First-principles data

compound & symmetry & functional & bulk modulus [GPa] \\
\hline
orthorhombic FeInO$_5$Sr$_2$ & Cmc2$_1$ & r²SCAN+U & 108 \\
tetragonal Al$_2$FePd$_9$ & P4/mmm & r²SCAN & 183 \\
μ-Nb$_6$Ni$_7$ & - & r²SCAN & 211 \\
monoclinic Mg$_2$Ni$_3$O$_8$ & C2/m & r²SCAN+U & 160 \\
monoclinic Cl$_3$CuRb & C2/c & r²SCAN+rVV10 & 20 \\
NdHg2 & P6/mmm & r²SCAN & 66 \\
tetragonal Ag$_2$MgS$_4$Sn & I-4 & r²SCAN & 57 \\
Sr2Cu5F14 & C2/c & r²SCAN & 68 \\